Relaxed structures from a DFT study of an O vacancy holding one H in amorphous In-Sn-Zn oxide (In:Sn:Zn = 4:1:1)

They can include metastable forms and reference structures, such as a clean host or a free molecule. Learned potentials proposed many of the starting structures, and made any amorphous part.

A periodic cell (HIn40O89Sn10Zn10, charge +1), relaxed in r2SCAN:
150
Lattice="12.4698 0 0 0 12.4698 0 0 0 12.4698" pbc="T T T"
O 1.93 7.101 0.239
O 3.645 0.973 0.367
In 5.872 1.427 0.354
In 3.946 6.202 0.351
O 12.349 9.214 0.419
O 12.345 4.806 0.735
O 5.27 4.583 0.936
In 10.534 5.786 0.88
Zn 1.765 0.076 0.982
H 7.665 6.668 1.007
O 9.496 11.228 0.979
O 7.526 0.584 1.417
O 10.386 2.308 1.361
In 0.044 2.853 1.416
O 6.681 9.118 1.388
Sn 7.313 11.069 1.354
O 5.246 11.35 1.355
In 10.499 9.312 1.469
Sn 4.573 9.402 1.54
O 2.259 3.26 1.62
O 7.751 3.397 1.607
O 2.499 9.358 1.831
O 0.068 0.674 2.021
O 4.856 7.35 2.006
O 11.301 7.431 2.119
In 0.987 7.637 2.066
In 10.476 0.189 2.174
O 5.41 1.898 2.393
Sn 7.109 7.452 2.494
Zn 4.31 0.267 2.583
Sn 6.068 3.844 2.679
O 9.729 5.305 2.759
O 2.512 12.144 2.772
In 9.181 3.245 3.132
O 2.239 6.117 3.099
O 8.94 8.273 3.083
O 10.711 10.597 3.139
Sn 2.407 4.001 3.422
O 7.508 11.046 3.42
O 0.511 3.132 3.549
O 6.773 5.668 3.467
O 4.431 9.767 3.56
In 7.171 0.859 3.693
O 9.41 1.001 3.704
O 4.373 4.444 3.687
In 1.055 0.892 3.88
In 4.329 6.714 3.924
Sn 10.302 6.867 3.92
In 2.462 10.222 3.911
O 0.87 8.69 3.959
O 7.207 3.014 4.226
O 12.056 6.01 4.333
O 6.443 8.07 4.367
O 5.282 12.427 4.463
O 2.744 1.994 4.599
In 9.05 10.123 4.589
Zn 11.79 4.168 4.679
In 11.909 10.027 4.769
O 0.923 11.393 4.785
O 10.159 3.253 4.935
In 5.909 10.242 4.87
In 1.339 6.79 5.112
O 3.133 7.882 5.213
O 10.574 8.486 5.244
O 2.297 4.647 5.404
In 7.178 6.258 5.518
O 9.343 6.181 5.628
O 7.814 0.875 5.756
O 12.421 1.233 5.788
Zn 4.298 4.23 5.78
O 10.46 11.242 5.807
Sn 4.116 0.843 5.911
In 10.1 1.169 5.872
O 4.99 6.025 5.87
O 7.589 10.373 6.131
O 3.129 11.4 6.097
O 5.051 2.585 6.27
In 1.381 2.937 6.345
In 7.181 2.769 6.524
O 12.137 4.042 6.661
Zn 9.991 4.385 6.699
In 1.135 12.169 6.811
O 0.374 7.047 6.949
O 7.193 4.755 7.03
In 4.255 7.715 6.976
O 5.362 9.531 7.046
O 2.475 1.333 7.119
In 10.51 7.452 7.196
O 9.29 2.716 7.301
O 6.969 7.299 7.367
O 5.159 12.347 7.444
In 7.3 12.289 7.424
O 9.272 9.034 7.806
O 9.596 0.15 7.903
O 2.867 9.045 7.87
O 0.147 10.722 7.867
Sn 7.292 9.179 7.955
In 10.484 10.738 7.981
Sn 3.92 10.779 7.978
In 0.29 5.254 8.234
O 10.495 5.614 8.215
O 2.041 3.851 8.288
O 7.023 1.721 8.503
In 1.069 8.366 8.522
Sn 6.445 5.743 8.648
O 4.611 6.772 8.821
O 11.489 8.287 8.888
O 7.595 10.932 8.944
Zn 2.231 1.878 8.968
O 2.553 11.906 9.024
In 9.014 1.741 9.161
O 0.389 1.037 9.261
O 5.265 4.206 9.278
In 3.36 5.08 9.432
O 1.616 6.456 9.507
Zn 5.68 2.308 9.829
O 6.839 8.417 9.82
O 4.627 10.428 9.867
In 0.638 11.463 9.932
O 7.847 5.545 10.008
O 12.268 4.458 10.129
In 9.985 5.236 10.223
O 10.993 10.85 10.193
O 3.57 2.033 10.287
Zn 6.318 11.245 10.348
O 10.043 3.078 10.408
O 1 9.371 10.373
In 12.039 2.455 10.476
Zn 5.003 8.293 10.5
O 5.669 0.477 10.941
In 11.422 8.702 10.929
In 3.655 12.338 10.889
O 9.033 0.848 11.106
In 9.361 11.337 11.332
O 11.222 6.623 11.429
Zn 7.825 8.689 11.371
O 6.825 2.887 11.533
O 2.835 4.797 11.488
In 0.806 5.734 11.495
O 5.473 6.552 11.471
O 7.432 10.648 11.81
O 1.854 11.538 11.803
In 6.855 5.005 11.911
O 9.58 8.916 12.008
O 0.82 2.064 12.063
O 4.046 8.931 12.113
In 2.856 2.804 12.154
O 9.071 4.845 12.187
In 1.953 9.374 12.207
In 8.864 2.611 12.342

A periodic cell (HIn40O89Sn10Zn10, charge +1), relaxed in HSE06:
150
Lattice="12.4698 0 0 0 12.4698 0 0 0 12.4698" pbc="T T T"
O 1.935 7.084 0.249
O 3.642 0.979 0.363
In 5.879 1.424 0.357
In 3.948 6.193 0.353
O 12.365 9.194 0.418
O 12.316 4.795 0.712
O 5.313 4.619 0.937
In 10.526 5.792 0.874
Zn 1.749 0.087 0.97
H 7.678 6.696 1.026
O 9.508 11.241 0.995
O 7.496 0.558 1.442
O 10.383 2.308 1.359
In 0.034 2.863 1.429
O 6.67 9.118 1.413
Sn 7.301 11.057 1.365
O 5.242 11.327 1.37
In 10.528 9.319 1.464
O 2.254 3.287 1.615
O 7.767 3.378 1.62
Sn 4.569 9.393 1.552
O 2.498 9.356 1.82
O 0.051 0.682 2.043
O 4.836 7.349 2.012
O 11.294 7.432 2.121
In 0.983 7.639 2.059
In 10.471 0.198 2.189
O 5.403 1.921 2.368
Sn 7.107 7.45 2.507
Zn 4.308 0.276 2.576
Sn 6.081 3.849 2.668
O 9.757 5.298 2.756
O 2.501 12.152 2.758
In 9.179 3.249 3.14
O 2.217 6.117 3.106
O 8.93 8.253 3.126
O 10.705 10.578 3.137
Sn 2.405 4.019 3.41
O 7.511 11.033 3.424
O 0.526 3.139 3.543
O 6.792 5.662 3.467
O 4.405 9.766 3.571
In 7.168 0.856 3.696
O 9.405 1.001 3.711
O 4.372 4.45 3.657
In 1.057 0.893 3.88
In 4.318 6.714 3.925
Sn 10.296 6.86 3.926
O 0.873 8.695 3.944
In 2.437 10.238 3.856
O 7.199 2.999 4.215
O 12.043 6.015 4.356
O 6.416 8.06 4.356
O 5.279 12.43 4.461
O 2.745 1.964 4.606
In 9.049 10.107 4.592
Zn 11.803 4.162 4.684
In 11.903 10.022 4.756
O 0.921 11.382 4.772
O 10.166 3.25 4.927
In 5.905 10.235 4.854
In 1.324 6.794 5.112
O 3.12 7.839 5.227
O 10.599 8.47 5.253
O 2.302 4.623 5.385
In 7.173 6.263 5.517
O 9.332 6.187 5.627
Zn 4.312 4.224 5.748
O 7.808 0.874 5.757
O 12.422 1.227 5.771
O 4.997 6.028 5.85
O 10.453 11.217 5.799
Sn 4.108 0.834 5.912
In 10.09 1.179 5.867
O 7.576 10.347 6.114
O 3.116 11.415 6.122
O 5.049 2.57 6.259
In 1.396 2.934 6.34
In 7.171 2.759 6.523
O 12.155 4.03 6.667
Zn 10.001 4.386 6.702
In 1.136 12.17 6.786
O 7.159 4.744 7.013
O 0.404 7.026 6.97
In 4.251 7.714 6.969
O 5.355 9.521 7.05
O 2.462 1.333 7.121
In 10.521 7.464 7.206
O 9.276 2.72 7.29
O 6.984 7.293 7.374
O 5.156 12.335 7.427
In 7.286 12.288 7.411
O 9.274 9.043 7.812
O 9.6 0.159 7.89
O 2.869 9.043 7.881
Sn 7.29 9.175 7.944
O 0.128 10.787 7.878
Sn 3.918 10.778 7.984
In 10.479 10.75 7.978
In 0.305 5.238 8.237
O 10.507 5.628 8.218
O 2.058 3.86 8.284
O 7.033 1.712 8.502
Sn 6.436 5.727 8.626
In 1.096 8.328 8.55
O 4.611 6.726 8.773
O 11.512 8.311 8.876
O 7.57 10.933 8.909
Zn 2.226 1.872 8.97
O 2.564 11.905 9.039
In 9.021 1.742 9.148
O 0.39 1.048 9.317
O 5.278 4.206 9.312
In 3.368 5.066 9.444
O 1.621 6.44 9.525
Zn 5.689 2.299 9.838
O 6.848 8.447 9.823
O 4.632 10.441 9.865
In 0.642 11.465 9.921
O 7.836 5.552 9.986
O 12.281 4.455 10.128
In 9.979 5.242 10.216
O 10.986 10.857 10.205
O 3.557 2.027 10.301
O 10.044 3.091 10.388
O 1 9.373 10.376
Zn 6.332 11.245 10.352
In 12.034 2.469 10.5
Zn 5.026 8.314 10.529
In 11.429 8.705 10.92
In 3.653 12.342 10.892
O 5.663 0.471 10.959
O 9.054 0.878 11.106
Zn 7.874 8.72 11.345
O 11.216 6.622 11.415
In 9.393 11.382 11.37
O 2.837 4.784 11.493
In 0.806 5.727 11.499
O 5.446 6.548 11.457
O 6.829 2.885 11.552
O 7.468 10.665 11.82
O 1.855 11.534 11.798
In 6.833 5.005 11.866
O 9.613 8.92 12.021
O 0.801 2.072 12.089
O 4.043 8.949 12.128
In 2.834 2.793 12.155
O 9.055 4.865 12.175
In 1.957 9.379 12.202
In 8.87 2.642 12.34

A periodic cell (In40O90Sn10Zn10), relaxed in r2SCAN:
150
Lattice="12.4698 0 0 0 12.4698 0 0 0 12.4698" pbc="T T T"
O 1.918 7.079 0.239
O 3.616 0.957 0.381
In 5.844 1.428 0.362
In 3.908 6.151 0.358
O 12.389 9.169 0.439
O 7.789 6.873 0.607
O 12.254 4.837 0.758
In 10.389 5.823 0.847
Zn 1.743 0.059 0.985
O 5.264 4.586 0.954
O 9.465 11.236 0.998
O 7.506 0.602 1.44
O 10.359 2.264 1.371
In 0 2.88 1.413
In 10.509 9.327 1.44
Sn 7.298 11.084 1.383
O 5.222 11.361 1.381
O 2.228 3.282 1.613
O 7.741 3.406 1.599
O 6.627 9.167 1.565
Sn 4.558 9.402 1.573
O 2.493 9.351 1.842
O 0.058 0.675 2.021
O 4.847 7.324 1.984
O 11.254 7.436 2.113
In 0.946 7.627 2.051
In 10.464 0.179 2.18
O 5.378 1.901 2.399
Sn 7.116 7.431 2.448
Zn 4.294 0.262 2.594
Sn 6.061 3.834 2.678
O 9.718 5.288 2.764
O 2.495 12.137 2.779
In 9.169 3.237 3.129
O 2.222 6.11 3.095
O 8.904 8.248 3.118
O 10.71 10.575 3.137
Sn 2.4 4 3.422
O 6.822 5.664 3.41
O 0.497 3.132 3.55
O 7.512 11.066 3.454
O 4.411 9.75 3.596
In 7.159 0.851 3.717
O 9.41 0.986 3.728
O 4.371 4.447 3.688
In 1.038 0.893 3.878
In 4.343 6.721 3.918
Sn 10.285 6.854 3.913
In 2.447 10.223 3.919
O 0.868 8.675 3.959
O 7.198 3.004 4.228
O 12.044 6.004 4.329
O 6.396 8.021 4.375
O 5.268 12.41 4.463
O 2.73 1.987 4.598
In 9.044 10.106 4.606
Zn 11.777 4.162 4.688
In 11.905 10.007 4.765
O 0.907 11.39 4.783
O 10.144 3.25 4.939
In 5.922 10.196 4.881
In 1.335 6.772 5.106
O 3.131 7.847 5.222
O 10.575 8.465 5.248
O 2.298 4.635 5.407
In 7.18 6.26 5.523
O 9.335 6.17 5.63
O 7.788 0.852 5.773
O 12.418 1.226 5.793
Zn 4.305 4.214 5.78
O 10.467 11.211 5.809
Sn 4.114 0.817 5.911
In 10.085 1.146 5.875
O 5.014 5.998 5.854
O 3.118 11.379 6.101
O 7.584 10.338 6.153
O 5.048 2.561 6.255
In 1.386 2.928 6.352
In 7.17 2.738 6.556
O 12.137 4.023 6.665
Zn 9.968 4.349 6.71
In 1.134 12.163 6.811
O 7.221 4.732 7.027
O 0.379 7.013 6.951
In 4.27 7.69 6.969
O 2.482 1.321 7.119
O 5.38 9.497 7.095
In 10.498 7.426 7.194
O 9.288 2.667 7.311
O 6.98 7.263 7.419
In 7.286 12.223 7.427
O 5.151 12.315 7.439
O 2.864 9.021 7.849
O 9.26 9.008 7.808
O 9.581 0.086 7.879
O 0.167 10.705 7.857
Sn 3.923 10.747 7.987
In 10.505 10.688 7.99
Sn 7.293 9.121 8.077
In 0.293 5.23 8.244
O 10.489 5.588 8.21
O 2.04 3.839 8.308
O 7.009 1.673 8.512
In 1.079 8.34 8.515
Sn 6.436 5.68 8.667
O 4.608 6.728 8.78
O 11.493 8.317 8.849
Zn 2.267 1.873 8.967
O 7.585 10.912 8.996
O 2.567 11.881 9.032
O 0.426 1.016 9.238
In 8.999 1.633 9.164
O 5.224 4.133 9.17
In 3.37 5.083 9.477
O 1.591 6.44 9.529
Zn 5.699 2.299 9.862
O 4.619 10.382 9.874
In 0.644 11.443 9.927
O 7.835 5.496 10.034
O 6.902 8.397 9.961
O 12.232 4.435 10.134
In 9.977 5.137 10.203
O 11.009 10.871 10.176
O 3.584 1.996 10.307
O 10.058 2.954 10.346
In 12.051 2.415 10.449
O 1.008 9.346 10.372
Zn 6.312 11.13 10.443
Zn 5.043 8.236 10.545
In 11.436 8.687 10.906
In 3.664 12.304 10.898
O 5.679 0.411 10.979
O 8.961 0.735 11.113
O 5.304 6.396 11.338
In 9.297 11.195 11.316
O 11.164 6.619 11.404
O 2.761 4.75 11.495
In 0.748 5.713 11.521
O 6.785 2.896 11.557
Zn 7.778 8.359 11.717
O 1.851 11.516 11.806
O 9.639 9.031 11.947
O 7.386 10.5 11.901
In 6.933 5.091 12.027
O 0.787 2.057 12.075
O 9.16 4.647 12.129
O 4.07 8.931 12.137
In 2.826 2.771 12.157
In 1.974 9.348 12.205
In 8.828 2.513 12.331

A periodic cell (HIn40O89Sn10Zn10, charge -1), relaxed in r2SCAN:
150
Lattice="12.4698 0 0 0 12.4698 0 0 0 12.4698" pbc="T T T"
O 3.581 0.961 0.346
In 5.773 1.365 0.335
O 12.219 9.434 0.25
In 3.826 6.267 0.389
O 1.76 7.137 0.36
In 10.33 5.823 0.887
O 5.288 4.712 0.972
O 12.321 5.043 1.004
O 9.461 11.288 0.963
Zn 1.824 12.426 1.045
O 7.537 0.664 1.346
O 10.384 2.373 1.35
Sn 7.317 11.134 1.33
O 5.261 11.447 1.296
In 10.516 9.422 1.415
In 0.028 2.933 1.479
O 6.655 9.203 1.508
Sn 4.589 9.447 1.478
O 7.773 3.434 1.639
O 2.227 3.208 1.671
O 2.596 9.738 1.681
O 0.094 0.712 2.02
O 4.697 7.41 1.96
In 10.506 0.24 2.128
O 11.127 7.492 2.053
In 0.707 6.924 2.182
O 5.391 1.899 2.378
Sn 7.306 7.485 2.495
Zn 4.35 0.212 2.682
Sn 6.069 3.841 2.667
O 9.702 5.346 2.844
O 2.522 12.206 2.847
O 2.312 5.926 3.128
O 10.802 10.694 3.097
In 9.198 3.256 3.154
O 9.031 8.506 3.333
O 7.503 11.16 3.409
Sn 2.469 3.852 3.51
O 6.626 5.665 3.515
O 4.46 9.891 3.512
O 0.503 3.12 3.615
In 7.18 0.887 3.691
O 9.443 1.016 3.695
O 4.401 4.334 3.754
O 0.894 8.573 3.783
In 2.442 10.131 3.778
In 1.031 0.855 3.915
In 4.472 6.626 3.865
Sn 10.31 6.953 3.958
O 12.153 6.055 4.128
O 7.232 2.999 4.224
O 6.44 8.075 4.369
O 5.306 12.465 4.513
O 2.73 1.979 4.638
In 9.076 10.299 4.572
Zn 11.804 4.24 4.679
In 11.962 9.961 4.684
O 0.978 11.31 4.805
O 10.195 3.277 4.948
In 5.94 10.209 4.854
In 1.435 6.769 5.123
O 3.209 7.882 5.069
O 10.803 8.411 5.362
O 2.325 4.616 5.474
In 7.212 6.289 5.495
O 9.387 6.201 5.637
O 7.847 0.864 5.756
O 12.442 1.204 5.827
O 10.524 11.249 5.777
In 10.121 1.179 5.874
Zn 4.313 4.242 5.874
O 5.019 6.022 5.898
Sn 4.125 0.852 5.96
O 7.607 10.397 6.144
O 3.152 11.452 6.144
O 5.077 2.579 6.283
In 1.358 2.951 6.411
In 7.202 2.753 6.514
O 12.14 4.112 6.654
Zn 9.987 4.383 6.717
In 1.182 12.14 6.841
In 4.251 7.758 6.874
O 7.259 4.746 6.96
O 0.519 6.986 6.967
O 5.384 9.546 7.058
O 2.478 1.373 7.165
In 10.485 7.449 7.242
O 9.318 2.702 7.314
O 7.071 7.292 7.366
In 7.293 12.277 7.424
O 5.167 12.363 7.502
O 2.85 9.068 7.767
O 9.59 0.147 7.872
O 9.288 9.054 7.862
O 0.153 10.704 7.874
In 10.504 10.757 7.939
Sn 7.296 9.174 8.005
Sn 3.921 10.784 7.988
O 10.472 5.606 8.228
In 0.315 5.274 8.29
O 2.015 3.899 8.386
O 7.022 1.729 8.495
Sn 6.39 5.701 8.53
In 1.114 8.357 8.539
O 4.601 6.793 8.674
O 11.542 8.185 8.893
Zn 2.195 1.956 9.006
O 7.591 10.95 8.978
O 2.505 11.898 8.994
O 5.189 4.15 9.067
In 8.996 1.7 9.167
O 0.376 1.058 9.295
In 3.421 5.175 9.62
O 1.617 6.483 9.614
Zn 5.652 2.316 9.813
O 6.767 8.454 9.836
O 7.752 5.461 9.927
O 4.549 10.43 9.887
In 0.609 11.452 9.955
O 10.966 10.874 10.114
O 12.165 4.495 10.167
In 9.898 5.226 10.216
O 3.545 2.051 10.315
O 9.963 3.067 10.411
Zn 4.939 8.171 10.443
O 1.026 9.364 10.363
Zn 6.264 11.164 10.375
In 11.954 2.468 10.46
O 5.632 0.451 10.899
In 11.372 8.726 10.883
In 3.604 12.336 10.862
O 9.016 0.796 11.104
O 4.972 6.211 11.125
In 9.281 11.237 11.267
In 0.701 5.764 11.53
O 11.112 6.632 11.461
Zn 7.708 8.474 11.544
O 6.71 2.913 11.558
O 2.649 4.779 11.61
In 6.744 5.098 11.844
O 7.361 10.577 11.831
O 1.812 11.56 11.788
O 9.54 9.046 11.909
O 0.695 2.241 12.078
O 4.011 8.749 12.089
In 2.764 2.78 12.176
O 8.995 4.807 12.16
H 7.285 7.035 12.219
In 1.848 9.316 12.273
In 8.748 2.564 12.362

A periodic cell (HIn40O89Sn10Zn10, charge -1), relaxed in HSE06:
150
Lattice="12.4698 0 0 0 12.4698 0 0 0 12.4698" pbc="T T T"
O 12.249 9.409 0.204
In 5.788 1.393 0.344
O 3.586 0.955 0.351
In 3.806 6.205 0.421
O 1.759 7.125 0.373
In 10.305 5.859 0.916
O 5.339 4.742 0.986
O 12.29 5.057 1.009
O 9.477 11.297 0.981
Zn 1.829 12.368 1.033
Sn 7.293 11.127 1.327
O 5.256 11.431 1.292
O 7.515 0.644 1.378
O 10.376 2.369 1.369
In 10.59 9.445 1.372
In 0.015 2.94 1.493
O 6.649 9.203 1.51
Sn 4.586 9.437 1.461
O 2.602 9.807 1.614
O 2.214 3.218 1.665
O 7.791 3.429 1.652
O 4.595 7.42 1.94
O 0.069 0.694 2.03
In 10.501 0.239 2.15
O 11.092 7.52 2.092
In 0.69 6.902 2.181
O 5.389 1.934 2.358
Sn 7.411 7.487 2.508
Zn 4.339 0.227 2.649
Sn 6.09 3.862 2.673
O 2.507 12.209 2.841
O 9.758 5.331 2.883
O 2.288 5.9 3.126
O 10.778 10.635 3.099
In 9.198 3.259 3.161
O 7.484 11.153 3.398
Sn 2.48 3.842 3.499
O 6.642 5.665 3.54
O 4.421 9.89 3.495
O 0.515 3.097 3.602
O 9.024 8.443 3.631
In 7.165 0.888 3.683
O 9.446 0.985 3.72
O 4.405 4.355 3.726
O 0.905 8.561 3.724
In 2.403 10.138 3.703
In 1.026 0.846 3.904
In 4.519 6.672 3.862
Sn 10.348 6.923 4.032
O 12.18 6.019 4.121
O 7.236 2.985 4.214
O 6.384 8.063 4.341
O 5.295 0.005 4.484
O 2.742 1.95 4.598
In 9.034 10.352 4.567
Zn 11.826 4.207 4.679
In 11.94 9.893 4.683
In 5.904 10.183 4.828
O 0.943 11.271 4.772
O 10.203 3.262 4.941
In 1.456 6.751 5.092
O 3.213 7.867 5.063
O 2.331 4.559 5.45
In 7.192 6.313 5.505
O 11.065 8.223 5.475
O 7.84 0.878 5.749
O 9.366 6.182 5.679
O 12.426 1.191 5.798
Zn 4.327 4.254 5.832
O 10.515 11.132 5.779
Sn 4.107 0.86 5.92
In 10.107 1.226 5.877
O 5.011 6.046 5.907
O 7.548 10.408 6.121
O 3.134 11.472 6.137
O 5.07 2.575 6.255
In 1.357 2.957 6.419
In 7.182 2.754 6.512
O 12.139 4.105 6.667
Zn 10.004 4.391 6.729
In 1.173 12.131 6.79
O 7.198 4.743 6.946
In 4.19 7.756 6.891
O 0.846 6.879 7.033
O 2.455 1.376 7.125
O 5.355 9.53 7.063
O 9.287 2.726 7.308
In 10.349 7.455 7.296
O 7.115 7.291 7.394
In 7.258 12.286 7.386
O 5.15 12.375 7.447
O 9.619 0.173 7.827
O 2.858 9.101 7.81
O 9.244 9.096 7.875
O 0.129 10.774 7.876
In 10.498 10.772 7.936
Sn 7.246 9.195 7.999
Sn 3.909 10.821 7.981
In 0.346 5.263 8.303
O 10.483 5.619 8.25
O 2.017 3.884 8.404
O 7.028 1.719 8.488
Sn 6.381 5.69 8.521
In 1.153 8.304 8.56
O 4.607 6.769 8.669
O 11.562 8.189 8.835
O 7.559 10.979 8.927
Zn 2.191 1.909 8.989
O 2.493 11.939 8.971
In 8.997 1.693 9.149
O 5.194 4.153 9.108
O 0.353 1.076 9.329
In 3.418 5.157 9.649
O 1.63 6.467 9.689
Zn 5.672 2.32 9.833
O 6.741 8.522 9.843
O 7.745 5.48 9.919
O 4.55 10.559 9.873
In 0.615 11.461 9.924
O 10.958 10.874 10.108
O 12.161 4.507 10.172
In 9.901 5.231 10.23
O 3.514 2.036 10.329
O 1.017 9.366 10.337
O 9.956 3.076 10.384
Zn 6.289 11.21 10.374
In 11.945 2.49 10.462
Zn 4.963 8.107 10.482
In 11.377 8.723 10.839
O 5.644 0.495 10.926
In 3.615 12.346 10.858
O 9.044 0.819 11.101
O 4.937 6.192 11.151
In 9.323 11.272 11.306
O 11.103 6.645 11.462
Zn 7.727 8.514 11.538
O 6.737 2.937 11.581
O 2.644 4.747 11.637
In 0.694 5.756 11.551
O 1.81 11.565 11.749
In 6.748 5.121 11.838
O 7.399 10.616 11.828
O 9.572 9.071 11.905
O 0.65 2.269 12.095
O 4.018 8.803 12.056
In 2.721 2.741 12.178
O 9.01 4.826 12.167
H 7.28 7.044 12.171
In 1.871 9.298 12.229
In 8.767 2.599 12.357

A periodic cell (HIn40O89Sn10Zn10, charge +1), relaxed in r2SCAN:
150
Lattice="12.4698 0 0 0 12.4698 0 0 0 12.4698" pbc="T T T"
In 8.712 2.336 0.009
H 8.341 6.256 0.199
O 1.888 7.128 0.203
O 3.56 0.963 0.308
In 5.71 1.235 0.338
In 3.847 6.184 0.395
O 12.346 9.251 0.414
O 12.351 4.781 0.765
O 5.21 4.529 0.853
Zn 1.807 0.051 1.026
O 7.646 0.651 1.027
In 10.603 5.812 0.955
O 9.543 11.247 0.998
Sn 7.38 11.142 1.297
O 5.326 11.511 1.329
O 10.39 2.318 1.392
O 6.678 9.231 1.36
In 0.043 2.828 1.466
In 10.527 9.336 1.508
Sn 4.604 9.485 1.521
O 2.25 3.203 1.63
O 7.825 3.459 1.605
O 2.506 9.38 1.848
O 4.79 7.42 1.89
O 0.109 0.675 2.071
O 11.358 7.453 2.14
In 1.031 7.674 2.069
In 10.529 0.199 2.228
Sn 7.272 7.445 2.318
O 5.54 1.803 2.41
Sn 6.089 3.825 2.603
Zn 4.379 0.194 2.784
O 9.761 5.348 2.819
O 2.557 12.142 2.807
O 2.282 6.114 3.032
O 9.07 8.429 3.133
In 9.206 3.278 3.162
O 10.802 10.664 3.162
Sn 2.397 4.038 3.39
O 6.653 5.673 3.402
O 7.543 11.193 3.367
O 4.488 9.962 3.496
O 0.535 3.136 3.594
O 4.375 4.366 3.621
O 9.381 1.036 3.695
In 7.184 0.9 3.788
In 4.443 6.696 3.797
In 1.105 0.874 3.922
In 2.487 10.163 3.945
Sn 10.367 6.933 3.959
O 0.856 8.692 3.977
O 7.219 3.05 4.229
O 6.514 8.097 4.238
O 12.103 6.023 4.348
In 9.084 10.197 4.544
O 5.334 12.466 4.589
O 2.772 1.968 4.685
Zn 11.814 4.19 4.709
In 11.936 10.067 4.838
In 5.978 10.206 4.842
O 0.98 11.383 4.829
O 10.182 3.255 4.97
O 3.202 7.956 5.037
In 1.402 6.813 5.106
O 10.647 8.514 5.327
O 2.331 4.675 5.374
In 7.199 6.3 5.416
O 9.355 6.212 5.616
Zn 4.343 4.241 5.7
O 7.859 0.923 5.815
O 12.438 1.231 5.811
O 5.008 6.053 5.753
O 10.441 11.323 5.806
In 10.135 1.204 5.916
Sn 4.118 0.874 6.015
O 7.64 10.394 6.111
O 3.154 11.434 6.125
In 1.429 2.96 6.338
O 5.06 2.626 6.35
In 7.198 2.802 6.534
O 12.162 4.031 6.678
Zn 10.01 4.434 6.683
In 4.257 7.726 6.843
In 1.158 12.18 6.858
O 7.133 4.787 6.958
O 0.458 7.01 6.96
O 5.384 9.531 6.974
O 2.457 1.358 7.22
In 10.547 7.481 7.227
O 7.021 7.324 7.297
O 9.294 2.803 7.358
In 7.301 12.33 7.462
O 5.157 12.368 7.542
O 2.855 9.01 7.763
O 0.096 10.721 7.834
O 9.312 9.056 7.881
Sn 7.318 9.186 7.924
Sn 3.921 10.739 7.941
O 9.574 0.238 7.957
In 10.442 10.82 7.965
O 10.475 5.629 8.213
O 2.076 3.907 8.29
In 0.278 5.227 8.275
O 7.035 1.759 8.549
Sn 6.441 5.78 8.554
O 4.588 6.646 8.596
In 1.111 8.318 8.551
O 7.583 10.927 8.922
Zn 2.033 2.007 9.036
O 11.548 8.127 8.955
O 2.499 11.813 8.993
In 9.011 1.886 9.211
O 0.291 1.072 9.368
In 3.379 5.11 9.479
O 5.358 4.252 9.551
O 1.604 6.423 9.562
Zn 5.583 2.205 9.796
O 6.842 8.386 9.799
O 4.631 10.311 9.784
In 0.582 11.463 9.925
O 7.792 5.535 9.959
O 12.187 4.35 10.131
O 10.999 10.777 10.143
O 3.505 2.03 10.245
In 9.927 5.372 10.229
Zn 6.276 11.174 10.319
O 1.022 9.377 10.361
Zn 5.004 8.381 10.554
In 11.741 2.367 10.65
O 9.758 3.315 10.682
In 3.546 12.328 10.815
O 5.56 0.389 10.855
In 11.453 8.688 10.944
O 9.656 0.904 11.057
O 5.2 6.556 11.343
Zn 7.895 8.737 11.293
In 9.458 11.356 11.344
O 6.782 2.714 11.549
O 2.774 4.763 11.509
In 6.456 4.81 11.546
In 0.767 5.673 11.482
O 11.228 6.596 11.461
O 7.512 10.714 11.734
O 1.789 11.56 11.802
O 9.612 8.941 12.013
O 0.722 2.072 12.082
In 2.753 2.777 12.122
O 4.052 9.171 12.098
In 1.943 9.409 12.214
O 8.805 5.465 12.321
